We ran transition-state theory on r2SCAN+rVV10 on the etch step (*Si)GeH2(OH) + H2O(g) → *SiH + GeH2(OH)2(g) (H2O breaking the last Ge-Si back bond) on (111)-oriented silicon in which every top surface atom carries one H atom (simulation box with 1.15 nm² in-plane area) (remark: this method missed its lab check on barriers; the reference surface relaxed to a lower form) and found that its log10 of the rate of passage through the TS in s⁻¹ per free site from the gas-phase reactant at 1 Torr and 25 °C is -21.7, its log10 of the rate of passage through the TS in s⁻¹ per free site from the gas-phase reactant at 1 Torr and 250 °C is -11.4, its log10 of the rate of passage through the TS in s⁻¹ per free site from the gas-phase reactant at 1 Torr and 600 °C is -5.8, its decadic logarithm of the barrier-crossing rate constant in s⁻¹ from the adsorbed state at 25 °C is -17.6, its decadic logarithm of the barrier-crossing rate constant in s⁻¹ from the adsorbed state at 250 °C is -5.2 and its decadic logarithm of the barrier-crossing rate constant in s⁻¹ from the adsorbed state at 600 °C is 1.4.